Relaxed structures from a DFT study of Ge on Si's site at the Si core of the 90° Shockley partial in SiC (F-43m)

They can include metastable forms and reference structures, such as a clean host or a free molecule. Learned potentials proposed many of the starting structures, and made any amorphous part.

The defect in the dipole's cell (C288GeSi287, charge +2), relaxed in r2SCAN:
576
Lattice="15.0888 -15.1411 0.0158 16.9147 15.1411 -0.0209 0 0 12.3218" pbc="T T T"
Si 17.454 -12.28 0.013
C 12.054 -10.418 0.011
C 17.395 -10.396 0.009
Si 13.835 -9.781 0.01
C 8.442 -7.886 0.018
C 13.823 -7.885 0.007
Si 15.607 -7.256 0.006
C 15.644 -5.364 0.003
C 20.927 -5.377 0.005
Si 22.7 -4.782 0.021
Si 6.606 -4.703 0.011
C 22.753 -2.899 0.022
C 27.847 -2.917 0.007
C 6.546 -2.795 0.006
Si 2.879 -2.198 0.012
C 2.627 -0.308 0.031
C 14.273 -0.315 -0.001
Si 0.81 0.322 0.003
Si 6.035 0.398 0.017
Si 11.097 0.509 -0.001
C 16.268 2.211 -0.005
C 27.269 2.156 0.005
Si 29.043 2.826 -0.006
C 18.15 4.734 -0.001
C 23.548 4.68 0.028
C 12.848 4.755 0
Si 25.351 5.324 0.005
Si 14.626 5.377 -0.001
Si 19.95 5.354 0.004
C 9.34 7.243 -0.003
C 14.631 7.251 0.004
C 19.967 7.254 0.002
Si 11.104 7.856 0.017
Si 16.4 7.887 -0.002
Si 21.757 7.884 0.007
C 11.082 9.715 0.046
C 16.364 9.773 -0.005
C 21.737 9.792 -0.003
Si 12.829 10.356 0.004
Si 18.129 10.408 -0.007
C 18.037 12.298 -0.014
Si 14.472 12.907 -0.018
Si 23.544 2.754 0.064
Si 24.524 -2.322 0.169
C 25.058 -0.5 0.605
C 26.592 -0.494 1.316
Ge 8.529 0.513 1.427
C 13.054 -12.937 1.547
C 14.738 -10.407 1.55
C 20.029 -10.36 1.534
Si 16.503 -9.77 1.549
C 11.13 -7.891 1.549
C 16.491 -7.884 1.545
C 21.774 -7.874 1.539
Si 12.929 -7.261 1.548
Si 23.545 -7.286 1.55
Si 18.259 -7.248 1.544
C 12.965 -5.355 1.546
C 18.291 -5.367 1.542
C 7.548 -5.305 1.55
Si 9.363 -4.689 1.518
Si 14.772 -4.736 1.544
Si 20.066 -4.75 1.544
C 20.149 -2.867 1.537
C 9.402 -2.75 1.469
C 14.874 -2.839 1.543
Si 11.297 -2.191 1.516
Si 16.696 -2.208 1.536
C 22.171 -0.381 1.487
C 11.607 -0.289 1.541
C 16.926 -0.319 1.522
Si 18.761 0.312 1.495
Si 30.175 0.31 1.511
Si 13.483 0.353 1.537
C 3.263 2.233 1.536
C 13.624 2.226 1.534
C 18.955 2.199 1.525
C 8.419 2.39 1.5
Si 20.794 2.804 1.531
Si 4.973 2.921 1.527
Si 15.425 2.857 1.535
C 15.487 4.737 1.539
C 20.844 4.708 1.542
C 26.243 4.663 1.539
C 10.213 4.785 1.536
Si 6.689 5.419 1.513
Si 11.985 5.384 1.546
Si 17.274 5.37 1.538
C 22.666 7.249 1.55
C 17.289 7.259 1.54
Si 13.747 7.874 1.546
Si 19.072 7.89 1.54
C 13.714 9.748 1.548
C 19.044 9.788 1.536
Si 15.464 10.395 1.536
Si 20.824 10.428 1.537
C 15.374 12.28 1.524
Si 17.112 12.929 1.524
C 16.894 14.82 1.519
Si 14.813 -12.296 1.551
Si 11.13 -9.811 1.553
Si 7.543 -7.243 1.56
C 23.543 -5.443 1.558
Si 25.293 -4.835 1.624
C 3.836 -2.81 1.557
Si 21.925 -2.27 1.552
Si 26.967 -2.329 1.554
Si 5.619 -2.153 1.569
C 5.355 -0.254 1.603
Si 3.471 0.351 1.562
Si 26.269 2.723 1.552
Si 10.198 2.947 1.551
Si 22.653 5.324 1.567
C 11.986 7.24 1.555
C 25.264 -2.994 1.714
C 24.383 2.106 1.656
Si 23.92 0.232 1.868
C 29.282 -0.337 3.011
Si 21.34 0.269 3.016
Si 27.403 0.263 2.963
C 15.716 -12.927 3.09
Si 17.459 -12.281 3.096
C 12.051 -10.425 3.09
C 17.394 -10.4 3.089
Si 13.833 -9.786 3.088
Si 19.144 -9.752 3.086
C 8.441 -7.889 3.098
C 13.823 -7.889 3.086
C 19.131 -7.884 3.084
Si 15.607 -7.258 3.085
Si 20.892 -7.265 3.082
Si 10.236 -7.244 3.087
C 15.645 -5.367 3.082
C 20.903 -5.412 3.084
C 10.256 -5.312 3.077
Si 22.669 -4.842 3.091
Si 6.651 -4.656 3.098
Si 12.077 -4.714 3.084
Si 17.431 -4.736 3.081
C 22.676 -3.018 3.087
C 27.851 -2.903 3.101
C 12.15 -2.801 3.083
C 17.533 -2.848 3.076
C 6.652 -2.674 3.099
Si 2.871 -2.2 3.091
Si 8.593 -2.16 3.062
Si 14.013 -2.203 3.08
Si 19.326 -2.223 3.074
C 2.635 -0.306 3.087
C 9.128 -0.331 3.05
C 14.245 -0.312 3.087
C 19.542 -0.335 3.052
Si 0.823 0.324 3.071
Si 16.093 0.327 3.069
Si 10.864 0.36 3.129
C 11.007 2.235 3.072
C 16.272 2.211 3.071
C 21.655 2.156 3.094
C 27.244 2.161 3.065
C 5.818 2.363 3.079
Si 18.085 2.842 3.069
Si 29.032 2.816 3.061
Si 12.788 2.864 3.085
Si 7.554 2.997 3.066
C 12.841 4.736 3.083
C 18.154 4.734 3.075
C 23.544 4.679 3.128
C 7.572 4.828 3.057
Si 25.351 5.321 3.087
Si 9.34 5.411 3.079
Si 14.618 5.367 3.082
Si 19.955 5.356 3.081
C 14.628 7.244 3.084
C 9.339 7.256 3.081
C 19.975 7.263 3.079
Si 11.108 7.853 3.102
Si 16.397 7.884 3.08
Si 21.77 7.898 3.086
C 11.092 9.701 3.128
C 16.362 9.77 3.076
C 21.763 9.826 3.078
Si 12.829 10.36 3.094
Si 18.126 10.406 3.074
C 18.032 12.296 3.065
Si 14.467 12.916 3.056
Si 6.002 0.52 3.205
Si 23.533 2.754 3.185
Si 24.358 -2.346 3.266
C 23.844 -0.513 3.731
Si 8.109 0.52 4.335
C 22.303 -0.501 4.402
C 26.736 -0.381 4.547
C 13.04 -12.941 4.623
Si 14.806 -12.301 4.629
C 14.734 -10.411 4.629
C 20.026 -10.357 4.636
Si 11.149 -9.788 4.631
Si 16.5 -9.773 4.629
C 11.14 -7.879 4.625
C 16.488 -7.887 4.626
C 21.775 -7.869 4.625
Si 12.934 -7.254 4.624
Si 18.256 -7.251 4.624
Si 23.546 -7.276 4.638
Si 7.542 -7.244 4.639
C 12.969 -5.353 4.618
C 18.286 -5.374 4.622
C 23.545 -5.425 4.643
C 7.55 -5.309 4.637
Si 20.06 -4.763 4.622
Si 9.366 -4.688 4.635
Si 14.774 -4.733 4.62
C 20.134 -2.89 4.618
C 3.814 -2.83 4.626
C 9.406 -2.758 4.644
C 14.878 -2.84 4.614
Si 21.907 -2.327 4.609
Si 26.962 -2.272 4.631
Si 5.579 -2.155 4.634
Si 16.695 -2.206 4.613
C 16.921 -0.318 4.606
Si 3.422 0.341 4.645
Si 13.437 0.341 4.65
Si 18.737 0.317 4.594
Si 30.154 0.308 4.571
C 3.252 2.231 4.625
C 13.632 2.22 4.618
C 18.942 2.205 4.612
C 8.431 2.329 4.57
Si 20.774 2.819 4.618
Si 26.34 2.803 4.637
Si 4.966 2.92 4.634
Si 10.191 2.916 4.614
Si 15.423 2.851 4.615
C 15.49 4.735 4.619
C 20.836 4.719 4.625
C 26.279 4.708 4.622
C 10.212 4.772 4.611
Si 22.646 5.336 4.649
Si 6.688 5.421 4.608
Si 11.983 5.378 4.628
Si 17.275 5.367 4.618
C 11.986 7.238 4.637
C 17.289 7.256 4.619
C 22.663 7.255 4.631
Si 13.749 7.871 4.627
Si 19.07 7.885 4.62
C 13.718 9.742 4.627
C 19.039 9.78 4.614
Si 15.464 10.397 4.615
Si 20.816 10.417 4.616
C 15.374 12.286 4.602
Si 17.113 12.931 4.603
C 16.896 14.823 4.585
Si 25.302 -4.823 4.683
C 25.279 -2.973 4.739
Si 11.296 -2.167 4.654
C 5.185 -0.28 4.679
C 11.588 -0.276 4.697
C 24.557 2.14 4.741
Si 24.989 0.258 4.953
C 7.809 -0.29 5.998
Si 21.513 0.261 6.044
Si 8.318 -2.155 6.112
Si 19.336 -2.219 6.149
C 19.627 -0.337 6.096
C 29.366 -0.34 6.127
Si 16.096 0.325 6.146
Si 27.569 0.262 6.081
C 21.687 2.158 6.135
Si 7.576 2.949 6.123
C 7.574 4.798 6.135
C 18.036 12.298 6.147
Si 14.473 12.907 6.143
C 15.709 -12.928 6.172
Si 17.452 -12.282 6.176
C 12.055 -10.418 6.172
C 17.393 -10.396 6.171
Si 13.835 -9.781 6.171
Si 19.141 -9.736 6.168
C 8.443 -7.887 6.179
C 13.823 -7.885 6.166
C 19.135 -7.865 6.165
Si 10.242 -7.253 6.168
Si 15.606 -7.255 6.166
Si 20.902 -7.244 6.165
C 15.643 -5.363 6.162
C 20.926 -5.375 6.167
C 10.275 -5.339 6.158
Si 22.7 -4.782 6.182
Si 6.599 -4.705 6.175
Si 12.091 -4.726 6.161
Si 17.431 -4.733 6.161
C 22.753 -2.898 6.183
C 27.848 -2.916 6.168
C 6.526 -2.809 6.172
C 12.196 -2.83 6.157
C 17.535 -2.843 6.155
Si 2.877 -2.199 6.175
Si 14.036 -2.202 6.157
C 2.629 -0.309 6.192
C 14.298 -0.317 6.154
Si 0.813 0.322 6.164
Si 6.039 0.366 6.196
C 16.275 2.212 6.154
C 27.269 2.156 6.166
C 5.87 2.259 6.153
C 11.07 2.347 6.155
Si 18.08 2.845 6.152
Si 23.544 2.754 6.225
Si 29.044 2.826 6.155
Si 12.825 2.905 6.159
C 18.151 4.734 6.159
C 23.548 4.68 6.189
C 12.865 4.766 6.164
Si 25.351 5.324 6.166
Si 9.34 5.398 6.151
Si 14.631 5.382 6.162
Si 19.95 5.354 6.164
C 9.339 7.246 6.158
C 14.636 7.256 6.165
C 19.966 7.252 6.163
Si 11.104 7.858 6.18
Si 16.402 7.89 6.16
Si 21.755 7.883 6.168
C 11.082 9.717 6.207
C 16.365 9.775 6.156
C 21.732 9.787 6.159
Si 12.829 10.357 6.165
Si 18.129 10.408 6.154
Si 24.524 -2.322 6.33
Si 10.916 0.503 6.294
C 25.058 -0.5 6.766
Si 8.814 0.512 7.336
C 26.592 -0.494 7.477
C 9.413 -2.736 7.617
C 22.169 -0.381 7.647
C 8.447 2.323 7.637
C 13.054 -12.937 7.709
Si 14.813 -12.296 7.713
C 14.738 -10.407 7.711
C 20.028 -10.363 7.696
Si 11.131 -9.811 7.714
Si 16.502 -9.77 7.71
C 11.131 -7.893 7.71
C 16.49 -7.883 7.706
C 21.773 -7.875 7.7
Si 12.93 -7.262 7.708
Si 23.544 -7.286 7.711
Si 7.545 -7.24 7.721
Si 18.258 -7.246 7.705
C 12.968 -5.358 7.705
C 18.29 -5.365 7.703
C 23.542 -5.442 7.719
C 7.552 -5.302 7.71
Si 9.369 -4.674 7.673
Si 14.773 -4.735 7.703
Si 20.065 -4.748 7.705
C 20.147 -2.865 7.698
C 3.829 -2.816 7.719
C 14.88 -2.839 7.702
Si 21.924 -2.27 7.712
Si 26.967 -2.329 7.715
Si 5.609 -2.152 7.733
Si 11.34 -2.161 7.68
Si 16.699 -2.205 7.695
C 11.764 -0.303 7.731
C 16.938 -0.318 7.679
Si 3.477 0.346 7.73
Si 13.508 0.33 7.704
Si 18.765 0.313 7.654
Si 30.177 0.311 7.673
C 3.259 2.229 7.698
C 13.647 2.219 7.697
C 18.958 2.2 7.686
Si 26.269 2.723 7.713
Si 20.795 2.805 7.692
Si 4.973 2.911 7.682
Si 15.428 2.854 7.696
Si 10.198 2.957 7.682
C 15.494 4.737 7.7
C 20.845 4.709 7.703
C 26.243 4.663 7.7
C 10.218 4.799 7.699
Si 22.654 5.325 7.728
Si 6.689 5.414 7.673
Si 11.989 5.388 7.702
Si 17.276 5.37 7.699
C 11.989 7.246 7.716
C 17.29 7.26 7.701
C 22.667 7.25 7.711
Si 13.749 7.877 7.706
Si 19.072 7.89 7.701
C 13.716 9.751 7.709
C 19.043 9.787 7.697
Si 15.465 10.396 7.697
Si 20.821 10.426 7.697
C 15.375 12.281 7.685
Si 17.113 12.929 7.686
C 16.898 14.821 7.682
Si 25.292 -4.835 7.785
C 5.335 -0.261 7.783
C 24.383 2.106 7.817
C 25.264 -2.994 7.875
Si 23.92 0.232 8.028
C 9.109 -0.278 9.061
Si 27.403 0.263 9.124
Si 13.832 -9.786 9.25
Si 19.143 -9.753 9.243
C 13.823 -7.889 9.247
C 19.13 -7.884 9.244
Si 15.606 -7.258 9.246
Si 20.892 -7.265 9.241
Si 10.237 -7.243 9.245
C 15.644 -5.366 9.244
C 20.902 -5.412 9.245
C 10.26 -5.311 9.232
Si 12.084 -4.718 9.242
Si 17.431 -4.734 9.242
C 22.675 -3.017 9.248
C 12.169 -2.815 9.246
C 17.533 -2.846 9.238
Si 14.03 -2.201 9.242
Si 19.326 -2.221 9.236
Si 8.601 -2.115 9.186
C 19.543 -0.333 9.215
C 29.282 -0.337 9.172
Si 0.826 0.324 9.237
Si 16.118 0.326 9.236
Si 21.341 0.27 9.178
Si 10.878 0.353 9.212
C 11.015 2.238 9.215
C 16.282 2.212 9.235
C 27.244 2.161 9.226
C 5.822 2.351 9.232
Si 18.089 2.844 9.231
Si 29.032 2.816 9.222
Si 12.791 2.863 9.225
Si 7.568 2.965 9.175
C 12.845 4.737 9.241
C 18.157 4.736 9.237
C 7.576 4.81 9.206
Si 25.352 5.321 9.248
Si 9.339 5.41 9.231
Si 14.62 5.368 9.238
Si 19.957 5.358 9.242
C 14.629 7.245 9.244
C 9.337 7.256 9.243
C 19.977 7.264 9.241
Si 16.398 7.884 9.24
Si 21.772 7.901 9.246
C 16.362 9.771 9.237
C 21.766 9.828 9.238
Si 18.126 10.406 9.235
C 18.032 12.296 9.227
Si 14.468 12.916 9.217
C 15.717 -12.927 9.253
Si 17.46 -12.283 9.255
C 12.051 -10.426 9.251
C 17.394 -10.401 9.25
C 8.442 -7.888 9.258
Si 22.669 -4.842 9.252
Si 6.654 -4.648 9.255
C 27.851 -2.903 9.263
C 6.654 -2.671 9.254
Si 2.871 -2.201 9.252
C 2.639 -0.308 9.258
C 14.308 -0.314 9.252
C 21.656 2.157 9.256
Si 23.533 2.755 9.346
C 23.545 4.68 9.29
Si 11.107 7.853 9.261
C 11.092 9.701 9.289
Si 12.828 10.36 9.254
Si 24.357 -2.346 9.427
Si 6.019 0.505 9.367
C 23.843 -0.513 9.891
Si 8.128 0.535 10.389
C 22.303 -0.501 10.564
C 26.735 -0.382 10.708
Si 30.153 0.308 10.732
C 8.429 2.334 10.714
Si 10.177 2.916 10.731
C 16.894 14.823 10.747
C 13.04 -12.941 10.785
Si 14.807 -12.301 10.79
C 14.734 -10.411 10.791
C 20.029 -10.358 10.793
Si 11.149 -9.787 10.792
Si 16.5 -9.773 10.789
C 11.14 -7.877 10.786
C 16.487 -7.887 10.787
C 21.776 -7.872 10.782
Si 12.935 -7.255 10.786
Si 18.256 -7.251 10.784
Si 23.546 -7.276 10.798
Si 7.544 -7.242 10.799
C 12.971 -5.355 10.782
C 18.286 -5.373 10.783
C 23.544 -5.426 10.805
C 7.553 -5.305 10.795
Si 20.06 -4.763 10.783
Si 25.302 -4.823 10.844
Si 9.368 -4.684 10.783
Si 14.775 -4.735 10.783
C 20.134 -2.89 10.78
C 3.819 -2.829 10.787
C 14.881 -2.841 10.782
C 9.414 -2.748 10.779
Si 21.907 -2.327 10.771
Si 26.961 -2.272 10.792
Si 5.588 -2.159 10.79
Si 11.303 -2.191 10.795
Si 16.699 -2.206 10.779
C 5.206 -0.285 10.849
C 11.604 -0.294 10.795
C 16.932 -0.318 10.779
Si 3.428 0.342 10.813
Si 13.489 0.346 10.775
Si 18.743 0.317 10.762
C 3.258 2.231 10.787
C 13.628 2.223 10.775
C 18.944 2.206 10.776
Si 20.776 2.819 10.781
Si 26.339 2.803 10.798
Si 4.972 2.922 10.777
Si 15.428 2.854 10.772
C 15.489 4.736 10.779
C 20.838 4.72 10.787
C 26.279 4.708 10.783
C 10.212 4.769 10.767
Si 22.647 5.337 10.81
Si 6.692 5.416 10.754
Si 11.98 5.378 10.778
Si 17.276 5.368 10.778
C 11.986 7.236 10.797
C 17.289 7.256 10.78
C 22.664 7.257 10.792
Si 13.748 7.87 10.785
Si 19.071 7.886 10.78
C 13.717 9.741 10.788
C 19.041 9.781 10.775
Si 15.464 10.396 10.776
Si 20.818 10.419 10.775
C 15.373 12.285 10.763
Si 17.113 12.93 10.764
C 25.279 -2.974 10.9
C 24.557 2.14 10.902
Si 24.989 0.258 11.114
C 7.967 -0.298 12.133
Si 21.514 0.26 12.207
Si 27.568 0.262 12.242
C 15.712 -12.927 12.333
Si 19.143 -9.735 12.325
C 19.136 -7.866 12.325
Si 10.241 -7.252 12.327
Si 20.903 -7.246 12.323
C 10.271 -5.334 12.316
Si 12.09 -4.73 12.322
Si 17.432 -4.734 12.323
C 12.186 -2.826 12.32
C 17.536 -2.844 12.32
Si 8.354 -2.18 12.264
Si 14.031 -2.21 12.321
Si 19.337 -2.22 12.312
C 19.63 -0.337 12.261
C 29.364 -0.341 12.288
Si 16.096 0.325 12.311
C 21.688 2.157 12.297
C 5.874 2.269 12.311
C 11.016 2.309 12.307
Si 18.08 2.845 12.314
Si 12.823 2.901 12.312
Si 7.574 2.967 12.256
C 7.575 4.805 12.292
Si 9.341 5.396 12.306
